Relaxed structures from a DFT study of the reaction O-H* + WF6 → O-WF5* + HF (first ligand exchange) on α-cristobalite SiO2(101) with 2.4 OSiMe3 and 2.4 OH per nm²

They can include metastable forms, forms that only their symmetry keeps from distorting, and reference structures, such as a clean host or a free molecule. Many lattices were held, and may come from another functional. Learned potentials proposed many of the starting structures, and made any amorphous part.

A slab (12 C, 5 F, 47 H, 64 O, 36 Si and 1 W atoms), relaxed in r2SCAN+rVV10 with the first 40 atoms held:
165
Lattice="12.8567 0 0 -2.0524 12.6918 0 0 0 25" pbc="T T F"
H 7.08 2.814 6
H 3.353 5.987 6
H -0.375 9.16 6
H 8.755 12.333 6
H 1.73 0.184 6.474
H 10.859 3.357 6.474
H 7.132 6.53 6.474
H 3.405 9.703 6.474
O 5.86 1.102 7.332
O 2.133 4.275 7.332
O 11.262 7.448 7.332
O 7.535 10.621 7.332
Si 6.589 2.542 7.355
Si 2.862 5.715 7.355
Si -0.866 8.888 7.355
Si 8.264 12.061 7.355
Si 2.254 0.295 7.843
O 9.267 0.518 7.774
Si 11.383 3.467 7.843
O 5.539 3.691 7.774
Si 7.656 6.64 7.843
O 1.812 6.864 7.774
Si 3.929 9.813 7.843
O 10.941 10.037 7.774
O 0 2.816 7.898
O 9.129 5.989 7.898
O 5.402 9.162 7.898
O 1.675 12.335 7.898
Si 5.232 0.017 8.345
O 2.383 1.84 8.29
Si 1.505 3.19 8.345
O 11.512 5.013 8.29
Si 10.634 6.363 8.345
O 7.785 8.186 8.29
Si 6.907 9.536 8.345
O 4.058 11.358 8.29
O 7.806 2.577 8.414
O 4.078 5.75 8.414
O 0.351 8.923 8.414
O 9.481 12.096 8.414
Si 9.102 1.719 8.841
Si 5.377 4.893 8.843
Si 1.65 8.071 8.834
Si 10.777 11.233 8.849
O 10.411 2.668 8.869
O 6.684 5.842 8.865
O 2.958 9.018 8.865
O -0.777 12.194 8.87
O 5.259 0.638 9.846
O 10.666 6.983 9.84
O 7.004 10.162 9.83
O 1.503 3.793 9.86
O 8.887 1.099 10.312
O 5.167 4.295 10.324
O 1.424 7.486 10.312
O 10.582 10.617 10.33
O 6.003 8.142 11.154
O 2.117 11.387 11.2
Si 4.86 0.152 11.338
O 9.744 5.004 11.289
Si 10.322 6.515 11.348
Si 6.581 9.644 11.298
O 0.536 1.889 11.358
Si 1.177 3.381 11.393
O 3.699 6.966 11.537
O 7.426 3.812 11.609
O 11.099 0.571 11.669
Si 2.199 7.52 11.725
O -0.089 10.049 11.74
Si 9.569 1.105 11.773
Si 5.906 4.319 11.762
Si -1.598 10.613 11.799
O 5.413 10.609 11.855
O 3.779 1.147 12.016
O 9.197 7.484 11.988
O 0.096 4.355 12.095
Si 12.576 0.829 12.232
Si 5.155 7.225 12.188
O 6.158 0.131 12.296
O 2.518 3.414 12.286
Si 8.889 4.034 12.268
O 11.648 6.608 12.26
O 2.25 9.018 12.344
O 7.823 9.701 12.32
Si 1.405 10.393 12.266
O 9.614 2.596 12.387
O 5.909 5.812 12.39
O -1.518 12.143 12.354
O 8.749 0.099 12.721
O 5.113 3.321 12.744
O 1.404 6.553 12.721
O 10.385 9.708 12.798
Si 5.339 11.911 12.813
Si 3.722 2.514 12.887
Si 0.009 5.761 12.904
Si 9.04 8.813 12.912
O 5.062 7.906 13.652
H 4.746 8.813 13.742
O 12.432 1.417 13.778
O 8.816 4.625 13.772
O 1.422 11.034 13.757
H 8.519 5.532 13.895
H 1.04 11.911 13.879
H -0.18 8.677 14.157
O 5.134 11.379 14.313
O 3.475 2.167 14.438
O 8.753 8.371 14.416
O -0.188 5.605 14.493
H 7.767 1.58 14.818
H 6.002 1.491 14.905
H 4.651 5.046 15.012
F 9.713 11.927 15.011
F 10.143 1.249 15.147
H 2.33 7.913 15.077
H 11.211 8.306 15.054
C -0.56 8.366 15.134
H 2.652 6.2 15.324
C 6.926 1.259 15.441
W 11.941 1.02 15.504
H 5.9 3.887 15.462
H 1.407 4.067 15.525
Si 0.223 6.761 15.646
C 2.074 7.047 15.695
C 4.926 4.288 15.752
H -0.312 9.167 15.839
H 6.193 9.311 15.785
Si 5.018 12.129 15.804
Si 3.622 2.962 15.907
H 5.939 7.57 15.87
F 0.857 0.76 15.984
H 7.911 5.647 16.024
H 9.651 5.947 15.972
Si 8.349 8.096 16.006
F 11.983 2.767 16.075
H 2.618 11.54 16.08
H 7.402 11.564 16.149
H 6.959 1.865 16.35
C 6.535 8.393 16.269
C 1.995 3.718 16.376
C 8.705 6.306 16.387
H 3.699 10.258 16.632
C 3.546 11.344 16.622
H 5.04 4.802 16.714
H 2.41 7.26 16.715
H 9.321 10.248 16.792
C 6.558 11.801 16.801
H 1.39 2.999 16.932
H 2.167 4.573 17.036
H 10.414 8.904 17.139
C 9.364 9.202 17.106
F 11.506 0.462 17.224
H 3.272 0.912 17.216
H 5 1.289 17.19
C 4.005 1.724 17.238
C -0.432 6.164 17.28
H 6.33 8.479 17.342
H -0.232 5.101 17.429
H 11.346 6.314 17.361
H 6.834 12.685 17.382
H 8.752 6.172 17.474
H 6.433 10.969 17.497
H 3.422 11.67 17.658
H 0.042 6.715 18.099
H 8.971 9.148 18.127
H 3.903 2.225 18.208

A slab (12 C, 5 F, 47 H, 64 O, 36 Si and 1 W atoms), relaxed in r2SCAN+rVV10 with the first 40 atoms held:
165
Lattice="12.8567 0 0 -2.0524 12.6918 0 0 0 25" pbc="T T F"
H 7.08 2.814 6
H 3.353 5.987 6
H -0.375 9.16 6
H 8.755 12.333 6
H 1.73 0.184 6.474
H 10.859 3.357 6.474
H 7.132 6.53 6.474
H 3.405 9.703 6.474
O 5.86 1.102 7.332
O 2.133 4.275 7.332
O 11.262 7.448 7.332
O 7.535 10.621 7.332
Si 6.589 2.542 7.355
Si 2.862 5.715 7.355
Si -0.866 8.888 7.355
Si 8.264 12.061 7.355
Si 2.254 0.295 7.843
O 9.267 0.518 7.774
Si 11.383 3.467 7.843
O 5.539 3.691 7.774
Si 7.656 6.64 7.843
O 1.812 6.864 7.774
Si 3.929 9.813 7.843
O 10.941 10.037 7.774
O 0 2.816 7.898
O 9.129 5.989 7.898
O 5.402 9.162 7.898
O 1.675 12.335 7.898
Si 5.232 0.017 8.345
O 2.383 1.84 8.29
Si 1.505 3.19 8.345
O 11.512 5.013 8.29
Si 10.634 6.363 8.345
O 7.785 8.186 8.29
Si 6.907 9.536 8.345
O 4.058 11.358 8.29
O 7.806 2.577 8.414
O 4.078 5.75 8.414
O 0.351 8.923 8.414
O 9.481 12.096 8.414
Si 9.102 1.719 8.841
Si 5.377 4.893 8.844
Si 1.649 8.071 8.834
Si 10.777 11.233 8.85
O 10.412 2.668 8.869
O 6.684 5.842 8.866
O 2.958 9.018 8.866
O -0.777 12.194 8.87
O 5.257 0.633 9.848
O 10.668 6.983 9.84
O 7.004 10.163 9.829
O 1.504 3.794 9.859
O 8.885 1.1 10.313
O 5.167 4.296 10.325
O 1.422 7.487 10.313
O 10.581 10.62 10.332
O 5.984 8.152 11.15
O 2.104 11.393 11.212
Si 4.852 0.156 11.341
O 0.526 1.89 11.35
O 9.724 5.012 11.282
Si 10.311 6.519 11.347
Si 6.568 9.651 11.295
Si 1.167 3.382 11.389
O 7.417 3.807 11.624
O 3.688 6.962 11.552
O 11.092 0.569 11.673
Si 2.189 7.522 11.73
Si 9.564 1.11 11.774
Si 5.899 4.324 11.766
O -0.099 10.05 11.756
Si -1.607 10.618 11.805
O 5.404 10.626 11.839
O 3.773 1.161 12.009
O 9.186 7.496 11.974
O 0.082 4.359 12.08
Si 12.57 0.833 12.232
Si 5.147 7.23 12.191
O 6.145 0.138 12.306
O 2.5 3.416 12.294
Si 8.884 4.037 12.269
O 11.628 6.605 12.271
O 2.243 9.02 12.348
O 7.804 9.706 12.324
Si 1.397 10.395 12.277
O 9.618 2.603 12.381
O 5.91 5.821 12.386
O -1.524 12.148 12.36
O 8.738 0.112 12.725
O 1.386 6.559 12.724
O 5.097 3.338 12.752
O 10.367 9.718 12.801
Si 5.331 11.918 12.811
Si 3.711 2.521 12.889
Si -0.005 5.757 12.902
Si 9.025 8.818 12.908
O 5.063 7.913 13.654
H 4.735 8.815 13.747
O 12.43 1.434 13.773
O 8.824 4.629 13.774
O 1.417 11.03 13.771
H 8.507 5.528 13.903
H 1.028 11.902 13.901
H -0.219 8.647 14.16
O 5.135 11.37 14.307
O 3.465 2.165 14.438
O 8.734 8.364 14.408
O -0.191 5.58 14.49
H 7.75 1.572 14.847
H 5.987 1.453 14.923
H 11.167 8.246 15.037
F 9.708 11.959 15.026
F 10.142 1.286 15.149
H 4.66 5.029 15.069
C -0.606 8.328 15.133
H 2.287 7.952 15.153
H 2.629 6.23 15.281
W 11.941 1.057 15.504
C 6.911 1.232 15.463
H 5.91 3.851 15.466
H 1.421 4.066 15.555
Si 0.197 6.735 15.651
C 2.044 7.044 15.713
C 4.944 4.249 15.784
H -0.386 9.135 15.84
H 6.182 9.331 15.771
Si 5.035 12.103 15.807
Si 3.625 2.935 15.918
H 5.915 7.595 15.887
F 0.858 0.795 15.98
H 7.853 5.661 16.02
H 9.597 5.937 15.965
Si 8.33 8.102 15.999
F 11.993 2.809 16.059
H 2.655 11.45 16.106
H 7.429 11.549 16.108
C 6.519 8.421 16.269
H 6.928 1.83 16.377
C 2.015 3.718 16.403
C 8.658 6.309 16.382
C 3.592 11.285 16.644
H 2.386 7.19 16.744
H 3.775 10.204 16.665
H 9.406 10.226 16.724
H 5.074 4.735 16.757
C 6.599 11.798 16.774
H 1.405 3.018 16.976
H 2.212 4.58 17.046
C 9.368 9.197 17.088
F 11.509 0.516 17.23
H 3.227 0.879 17.198
H 4.965 1.196 17.152
C 3.988 1.665 17.224
H 10.394 8.833 17.175
H 8.938 0.003 17.33
C -0.461 6.128 17.278
H 11.306 6.062 17.274
H 6.321 8.526 17.341
H -0.069 5.14 17.53
H 8.704 6.173 17.469
H 6.493 10.981 17.49
H 3.465 11.618 17.678
H -0.172 6.821 18.075
H 8.938 9.218 18.095
H 3.916 2.15 18.204

A slab (12 C, 5 F, 47 H, 64 O, 36 Si and 1 W atoms), relaxed in r2SCAN+rVV10 with the first 40 atoms held:
165
Lattice="12.8567 0 0 -2.0524 12.6918 0 0 0 25" pbc="T T F"
H 7.08 2.814 6
H 3.353 5.987 6
H -0.375 9.16 6
H 8.755 12.333 6
H 1.73 0.184 6.474
H 10.859 3.357 6.474
H 7.132 6.53 6.474
H 3.405 9.703 6.474
O 5.86 1.102 7.332
O 2.133 4.275 7.332
O 11.262 7.448 7.332
O 7.535 10.621 7.332
Si 6.589 2.542 7.355
Si 2.862 5.715 7.355
Si -0.866 8.888 7.355
Si 8.264 12.061 7.355
Si 2.254 0.295 7.843
O 9.267 0.518 7.774
Si 11.383 3.467 7.843
O 5.539 3.691 7.774
Si 7.656 6.64 7.843
O 1.812 6.864 7.774
Si 3.929 9.813 7.843
O 10.941 10.037 7.774
O 0 2.816 7.898
O 9.129 5.989 7.898
O 5.402 9.162 7.898
O 1.675 12.335 7.898
Si 5.232 0.017 8.345
O 2.383 1.84 8.29
Si 1.505 3.19 8.345
O 11.512 5.013 8.29
Si 10.634 6.363 8.345
O 7.785 8.186 8.29
Si 6.907 9.536 8.345
O 4.058 11.358 8.29
O 7.806 2.577 8.414
O 4.078 5.75 8.414
O 0.351 8.923 8.414
O 9.481 12.096 8.414
Si 9.103 1.719 8.843
Si 5.378 4.895 8.84
Si 1.648 8.07 8.836
Si 10.777 11.233 8.848
O 10.412 2.669 8.869
O 6.684 5.846 8.866
O 2.957 9.016 8.866
O -0.778 12.196 8.871
O 5.312 0.638 9.835
O 10.67 7.009 9.823
O 6.985 10.166 9.833
O 1.47 3.768 9.876
O 8.902 1.106 10.322
O 5.174 4.301 10.322
O 1.417 7.484 10.315
O 10.577 10.615 10.328
O 5.959 8.189 11.183
O 2.101 11.41 11.167
Si 4.859 0.166 11.312
O 9.773 5.033 11.278
Si 10.324 6.553 11.332
Si 6.561 9.683 11.314
Si 1.172 3.427 11.435
O 0.506 1.946 11.505
O 3.681 6.951 11.535
O 7.45 3.849 11.593
O 11.091 0.577 11.72
Si 2.198 7.548 11.724
O -0.092 10.048 11.738
Si 9.567 1.138 11.791
Si 5.924 4.339 11.752
Si -1.602 10.611 11.795
O 3.764 1.206 11.877
O 9.177 7.51 11.947
O 5.424 10.674 11.888
O 0.126 4.439 12.14
O 11.648 6.684 12.236
Si 5.13 7.232 12.194
Si 1.406 10.414 12.241
O 6.114 0.156 12.326
Si 12.562 0.823 12.306
O 2.543 3.466 12.286
Si 8.91 4.072 12.258
O 2.286 9.06 12.3
O 7.809 9.722 12.33
O -1.513 12.142 12.347
O 9.641 2.638 12.377
O 5.916 5.834 12.378
O 5.14 3.334 12.732
O 8.713 0.185 12.764
Si 3.748 2.519 12.816
O 1.393 6.645 12.774
O 10.374 9.712 12.796
Si -0.008 5.854 12.932
Si 9.025 8.819 12.9
Si 5.319 11.972 12.853
O 4.999 7.886 13.668
O 1.427 11.06 13.729
O 8.833 4.667 13.759
H 4.676 8.79 13.76
O 12.401 1.269 13.905
H 8.505 5.563 13.885
H 0.874 11.826 13.915
O 3.55 2.054 14.341
H -0.095 8.822 14.265
O 8.74 8.325 14.391
O 5.119 11.46 14.359
O -0.28 5.75 14.512
F 9.191 11.768 14.734
H 5.958 1.548 14.939
H 1.976 4.703 14.873
H 1.029 3.232 15.002
H 11.185 8.467 14.961
H 7.711 1.71 15.146
H 4.632 4.974 15.127
H 2.465 7.232 15.086
C -0.604 8.498 15.178
C 1.777 3.841 15.512
W 11.995 0.563 15.558
C 6.798 1.302 15.594
F 10.338 1.372 15.597
H 6.224 9.474 15.65
F -1.249 12.426 15.605
Si 3.371 2.939 15.748
Si 0.074 6.857 15.723
H 5.732 3.784 15.833
C 4.729 4.209 15.906
H 7.563 5.684 15.905
H 5.812 7.774 15.868
H -0.431 9.275 15.929
Si 4.914 12.164 15.863
H 9.323 5.792 16.042
C 1.903 7.118 16.017
Si 8.258 8.073 15.964
H 2.512 11.546 16.008
C 6.483 8.568 16.2
H 7.261 11.507 16.337
H 1.332 4.205 16.439
C 8.384 6.256 16.352
H 6.652 1.817 16.549
F -0.196 1.966 16.546
H 2.379 6.334 16.608
H 2.006 8.059 16.571
H 3.568 10.273 16.627
C 3.412 11.358 16.599
H 9.466 10.082 16.775
H 4.648 4.721 16.872
C 6.411 11.846 16.931
H 2.593 0.966 17.018
C 9.364 9.044 17.098
C 3.359 1.734 17.158
H 11.053 6.204 17.224
H 10.365 8.616 17.173
F 9.569 12.386 17.158
H 4.323 1.23 17.263
C -0.714 6.226 17.284
H 6.298 8.752 17.263
H 8.766 0.072 17.442
H 8.297 6.13 17.438
H -0.378 5.212 17.519
H 3.235 11.692 17.626
H 6.223 11.085 17.692
H 3.146 2.252 18.099
H -0.44 6.87 18.126
H 8.931 9.058 18.104

A slab (12 C, 5 F, 47 H, 64 O, 36 Si and 1 W atoms), relaxed in r2SCAN+rVV10 with the first 40 atoms held:
165
Lattice="12.8567 0 0 -2.0524 12.6918 0 0 0 25" pbc="T T F"
H 7.08 2.814 6
H 3.353 5.987 6
H -0.375 9.16 6
H 8.755 12.333 6
H 1.73 0.184 6.474
H 10.859 3.357 6.474
H 7.132 6.53 6.474
H 3.405 9.703 6.474
O 5.86 1.102 7.332
O 2.133 4.275 7.332
O 11.262 7.448 7.332
O 7.535 10.621 7.332
Si 6.589 2.542 7.355
Si 2.862 5.715 7.355
Si -0.866 8.888 7.355
Si 8.264 12.061 7.355
Si 2.254 0.294 7.843
O 9.266 0.518 7.774
Si 11.383 3.467 7.843
O 5.539 3.691 7.774
Si 7.656 6.64 7.843
O 1.812 6.864 7.774
Si 3.929 9.813 7.843
O 10.942 10.037 7.774
O 0 2.816 7.898
O 9.129 5.989 7.898
O 5.402 9.162 7.898
O 1.675 12.335 7.898
Si 5.232 0.017 8.345
O 2.383 1.84 8.29
Si 1.505 3.19 8.345
O 11.512 5.013 8.29
Si 10.634 6.363 8.345
O 7.785 8.186 8.29
Si 6.907 9.536 8.345
O 4.058 11.358 8.29
O 7.806 2.577 8.414
O 4.078 5.75 8.414
O 0.351 8.923 8.414
O 9.48 12.096 8.414
Si 9.102 1.719 8.842
Si 5.379 4.895 8.841
Si 1.648 8.07 8.837
Si 10.777 11.234 8.85
O 10.412 2.667 8.87
O 6.683 5.846 8.866
O 2.958 9.015 8.866
O -0.777 12.196 8.871
O 5.312 0.643 9.834
O 10.667 7.001 9.828
O 6.978 10.163 9.835
O 1.481 3.767 9.877
O 8.884 1.104 10.316
O 5.176 4.299 10.322
O 1.415 7.486 10.318
O 10.582 10.623 10.333
O 5.978 8.17 11.193
O 2.127 11.392 11.15
Si 4.871 0.153 11.307
O 9.772 5.023 11.29
Si 10.327 6.542 11.339
Si 6.568 9.67 11.317
Si 1.172 3.408 11.43
O 0.503 1.928 11.477
O 3.683 6.957 11.529
O 7.449 3.844 11.607
O 11.084 0.563 11.677
Si 2.195 7.54 11.728
O -0.082 10.067 11.734
Si 9.563 1.124 11.777
Si 5.921 4.329 11.755
Si -1.596 10.618 11.801
O 3.764 1.171 11.894
O 5.423 10.645 11.904
O 9.183 7.498 11.964
O 0.125 4.419 12.132
O 11.655 6.668 12.238
Si 5.131 7.224 12.198
Si 1.418 10.417 12.236
O 6.127 0.143 12.319
Si 12.544 0.822 12.289
O 2.536 3.431 12.296
Si 8.912 4.057 12.267
O 2.271 9.048 12.32
O 7.827 9.723 12.319
O 9.64 2.62 12.374
O 5.902 5.819 12.391
O -1.529 12.145 12.368
O 8.724 0.158 12.748
O 5.136 3.312 12.723
Si 3.748 2.494 12.824
O 1.399 6.62 12.771
O 10.392 9.699 12.793
Si -0.004 5.831 12.929
Si 9.037 8.819 12.901
Si 5.326 11.955 12.854
O 4.994 7.878 13.672
O 1.449 11.085 13.714
O 8.845 4.639 13.775
H 4.67 8.781 13.761
H 1.064 11.96 13.836
O 12.333 1.319 13.864
H 8.512 5.532 13.914
H -0.05 8.786 14.302
O 3.565 2.028 14.351
O 8.747 8.352 14.399
O 5.125 11.461 14.365
O -0.273 5.706 14.507
F 9.408 11.758 14.831
H 5.914 1.544 14.935
H 1.871 4.582 14.958
H 11.211 8.445 14.962
H 7.674 1.698 15.059
H 1.049 3.046 15.105
H 4.561 4.992 15.084
H 2.469 7.114 15.132
C -0.582 8.455 15.2
F 10.067 1.2 15.295
W 11.838 0.742 15.542
C 6.78 1.311 15.559
C 1.758 3.708 15.601
H 6.217 9.517 15.618
H 5.733 3.843 15.741
Si 0.063 6.797 15.737
Si 3.411 2.905 15.769
F 0.748 0.29 15.89
C 4.719 4.233 15.858
H 7.54 5.753 15.914
H 5.809 7.821 15.873
Si 4.893 12.178 15.86
H 9.301 5.838 16.046
Si 8.252 8.128 15.971
H -0.411 9.218 15.966
H 2.485 11.564 15.986
C 1.893 7.017 16.056
C 6.475 8.624 16.19
F 12.048 2.365 16.384
C 8.368 6.31 16.364
H 7.225 11.503 16.412
H 6.682 1.855 16.503
H 1.31 4.038 16.54
H 2.017 7.953 16.613
H 3.539 10.283 16.591
C 3.383 11.368 16.576
H 2.337 6.218 16.651
H 4.664 4.745 16.826
H 9.428 10.159 16.779
C 6.362 11.869 16.97
H 2.817 0.9 17.088
C 9.349 9.118 17.099
C 3.522 1.727 17.196
H 11.003 6.209 17.215
H 10.359 8.708 17.163
H 6.287 8.832 17.248
F 9.388 12.663 17.185
H 4.523 1.307 17.305
C -0.765 6.159 17.275
H 8.283 6.174 17.449
H 8.716 0.104 17.465
H -0.494 5.118 17.468
H 3.202 11.689 17.606
H 6.14 11.132 17.746
H 3.278 2.254 18.125
H -0.453 6.754 18.14
H 8.924 9.116 18.108

A slab (12 C, 5 F, 47 H, 64 O, 36 Si and 1 W atoms), relaxed in r2SCAN+rVV10 with the first 40 atoms held:
165
Lattice="12.8567 0 0 -2.0524 12.6918 0 0 0 25" pbc="T T F"
H 7.08 2.814 6
H 3.353 5.987 6
H -0.375 9.16 6
H 8.755 12.333 6
H 1.73 0.184 6.474
H 10.859 3.357 6.474
H 7.132 6.53 6.474
H 3.405 9.703 6.474
O 5.86 1.102 7.332
O 2.133 4.275 7.332
O 11.262 7.448 7.332
O 7.535 10.621 7.332
Si 6.589 2.542 7.355
Si 2.862 5.715 7.355
Si -0.866 8.888 7.355
Si 8.264 12.061 7.355
Si 2.254 0.295 7.843
O 9.267 0.518 7.774
Si 11.383 3.467 7.843
O 5.539 3.691 7.774
Si 7.656 6.64 7.843
O 1.812 6.864 7.774
Si 3.929 9.813 7.843
O 10.941 10.037 7.774
O 0 2.816 7.898
O 9.129 5.989 7.898
O 5.402 9.162 7.898
O 1.675 12.335 7.898
Si 5.232 0.017 8.345
O 2.383 1.84 8.29
Si 1.505 3.19 8.345
O 11.512 5.013 8.29
Si 10.634 6.363 8.345
O 7.785 8.186 8.29
Si 6.907 9.536 8.345
O 4.058 11.358 8.29
O 7.806 2.577 8.414
O 4.078 5.75 8.414
O 0.351 8.923 8.414
O 9.481 12.096 8.414
Si 9.103 1.719 8.842
Si 5.379 4.895 8.841
Si 1.648 8.069 8.838
Si 10.777 11.233 8.848
O 10.411 2.669 8.869
O 6.683 5.847 8.867
O 2.957 9.016 8.866
O -0.778 12.197 8.872
O 5.316 0.644 9.832
O 10.663 7.018 9.819
O 6.972 10.167 9.835
O 1.47 3.765 9.876
O 8.9 1.104 10.318
O 5.182 4.298 10.324
O 1.427 7.482 10.319
O 10.58 10.612 10.326
O 5.955 8.202 11.211
O 2.114 11.417 11.164
Si 4.867 0.175 11.309
O 9.763 5.049 11.277
Si 10.317 6.567 11.33
Si 6.561 9.696 11.324
Si 1.17 3.434 11.437
O 0.502 1.955 11.526
O 7.455 3.838 11.61
O 3.684 6.948 11.559
O 11.097 0.565 11.701
Si 2.201 7.551 11.734
O -0.079 10.05 11.723
Si 9.58 1.143 11.779
Si 5.93 4.336 11.756
Si -1.59 10.611 11.789
O 3.766 1.211 11.87
O 5.433 10.689 11.913
O 9.175 7.525 11.95
O 0.127 4.457 12.128
O 11.647 6.701 12.223
Si 5.136 7.229 12.213
Si 1.414 10.42 12.234
O 6.121 0.173 12.323
Si 12.561 0.816 12.305
O 2.543 3.473 12.284
Si 8.922 4.071 12.258
O 2.295 9.067 12.3
O 7.823 9.746 12.323
O -1.499 12.145 12.335
O 9.674 2.646 12.353
O 5.929 5.833 12.377
O 5.136 3.34 12.738
O 8.723 0.207 12.765
Si 3.745 2.522 12.814
O 1.385 6.661 12.789
O 10.389 9.718 12.796
Si -0.017 5.867 12.926
Si 9.031 8.838 12.899
Si 5.327 11.998 12.862
O 5.013 7.859 13.699
O 1.428 11.067 13.721
O 8.863 4.65 13.767
H 4.695 8.763 13.803
O 12.374 1.233 13.909
H 8.49 5.524 13.916
H 0.921 11.87 13.885
O 3.54 2.044 14.334
H -0.042 8.828 14.346
O 8.744 8.362 14.395
O 5.129 11.517 14.379
O -0.317 5.746 14.497
F 9.124 11.735 14.713
H 1.876 4.641 14.828
H 5.967 1.638 14.855
H 0.967 3.143 14.904
H 11.194 8.496 14.953
H 7.717 1.778 15.107
H 4.518 4.983 15.173
H 2.42 7.155 15.202
C -0.606 8.489 15.221
C 1.676 3.767 15.45
C 6.785 1.392 15.535
H 6.274 9.651 15.531
W 11.959 0.506 15.551
F 10.317 1.344 15.605
F -1.296 12.347 15.578
Si 3.286 2.912 15.74
H 7.298 5.817 15.706
Si 0.006 6.816 15.746
H 5.616 3.818 15.922
H 5.731 8.02 15.936
Si 8.191 8.118 15.945
Si 4.88 12.261 15.858
C 4.601 4.218 15.954
H -0.449 9.237 16.005
H 2.467 11.667 15.974
H 9.03 5.738 16.074
C 1.829 7.016 16.112
C 6.472 8.787 16.168
C 8.108 6.288 16.274
H 1.183 4.111 16.359
H 6.622 1.927 16.477
H 7.197 11.575 16.479
F -0.209 1.883 16.562
H 3.507 10.378 16.584
C 3.36 11.464 16.568
H 2.264 6.189 16.676
H 1.944 7.925 16.714
H 4.47 4.727 16.916
H 9.53 9.987 16.876
H 2.588 0.871 16.952
C 6.332 11.988 17
C 3.268 1.704 17.147
H 10.914 6.075 17.104
C 9.36 8.939 17.132
F 9.53 12.308 17.139
C -0.863 6.148 17.249
H 10.331 8.442 17.176
H 6.334 9.095 17.208
H 4.262 1.29 17.332
H 7.862 6.143 17.333
H 8.693 0.245 17.447
H -0.498 5.148 17.503
H 3.179 11.786 17.598
H 6.085 11.3 17.813
H 2.935 2.2 18.064
H -0.684 6.796 18.113
H 8.928 8.914 18.139
